First-principles data

Task: estimate the DFT-HSE06 result for triclinic F8GaGe2K (P-1, No. 2).
Answer: calculated VBM–CBM gap 5.29 eV

Q: What does DFT-r2SCAN give for orthorhombic In5La2Ni4 (Fmmm, No. 69)?
A: The calculated VBM–CBM gap is 0.00 eV.